Computed values

formula, case, method, energy of mixing from SnGeSe2 and SnGeTe2 as such sheets [meV/atom]
Sn₂Ge₂TeSe₃, two-dimensional (2D) nanosheet, DFT (PBEsol), 32.16